r²SCAN with hybrid band edges gives amorphous Ta2O5 on InSb (remark: a learned potential made the glass; this method failed its lab check) a conduction-edge offset (Ta$_{2}$O$_{5}$ minus InSb) of 2.352 eV and a valence-edge offset (barrier for holes from InSb into Ta$_{2}$O$_{5}$) of 3.311 eV.
r²SCAN+rVV10 gives trigonal SiO$_{2}$(10$\bar{1}$0) on a hexagonal Ru(0001) substrate (remark: an idealized interface; this method failed its lab check) a clamped-ion interfacial 1/C of -3.1 m²/F and an interface contribution to EOT (frozen ions) of -1.1 Å.
r²SCAN with hybrid band edges gives a-Al$_{0.6}$Hf$_{0.4}$O$_{1.46}$N$_{0.16}$ on a GaN substrate (remark: a learned potential made the glass) a valence-edge offset (barrier for holes from GaN into Al$_{0.6}$Hf$_{0.4}$O$_{1.46}$N$_{0.16}$) of 0.717 eV.
r²SCAN with HSE06 band edges predicts that the 3C-SiC(001)/Nb$_{3}$Ga$_{2}$ interface (remark: this method failed its lab check) has an n-type Schottky barrier of 0.58 eV and a p-type Schottky barrier of 1.64 eV.
r²SCAN+rVV10 gives 4H SiC(11$\bar{2}$0) on a monoclinic AlGa$_{3}$N$_{4}$(010) [wurtzite (11-20)] substrate a work of separation W$_{sep}$ of 4.45 J/m2, a shortest nearest-neighbor distance across the interface of 1.79 Å and a dipole-induced potential shift at the interface of 1.23 eV.
r²SCAN+rVV10 with HSE06 band edges predicts that tetragonal TiAlN$_{2}$(001) [rock salt (100)]/tetragonal HgCdTe$_{2}$(001) [zincblende (100)] (remark: this method failed a lab check: a barrier's change between two metals on one substrate) has an n-type Schottky barrier of -0.38 eV and a p-type Schottky barrier of 0.81 eV.
r²SCAN predicts that the AlSb(001)/NiSi interface has a specific interfacial energy of 1.23 J/m2.
r²SCAN+rVV10 with HSE06 band edges gives Fm-3m SrO(100) on Fm-3m PbSe(110) a VBO (SrO − PbSe) of -1.53 eV.